Simulation summary

compound, symmetry, system, method, heat of formation [eV per atom]
Nd2CoAl6, "Fm-3m, No. 225", -, DFT-PBE, -0.48
uranium monoxide, "R-3m, No. 166", -, r2SCAN+U, -2.41
NaFeSiF7, "Imma, No. 74", -, DFT-r2SCAN, -3.05
AgRuF8, "P2/m, No. 10", -, DFT-PBE, -1.34
NbTc2Ga, "Fm-3m, No. 225", -, DFT-r2SCAN, -0.28
Tl2HgTe4, "I-42d, No. 122", spin-restricted, r2SCAN+rVV10, -0.14
Cs2LiGdCl6 elpasolite, -, -, r2SCAN+rVV10, -2.51
TaCo2B4, "P42/mmc, No. 131", -, DFT-r2SCAN, -0.47
cubic perovskite BaCrO3, "Pm-3m, No. 221", -, DFT-r2SCAN, -2.58
Hg3ReO6, "P-1, No. 2", -, r2SCAN+rVV10, -1.01
chalcopyrite copper gallium sulfide, -, -, DFT-PBE, -0.59
Gd2Sn, P63/mmc, -, DFT-r2SCAN, -0.75
filled skutterudite CeFe4P12, Im-3, -, DFT-r2SCAN, -0.60
LiAlGeO4, "Imma, No. 74", -, DFT-r2SCAN, -2.48
Li2TcBr6, "P-31m, No. 162", -, r2SCAN+rVV10, -1.03
Sc3Al2N4, "R-3m, No. 166", -, DFT-r2SCAN, -1.69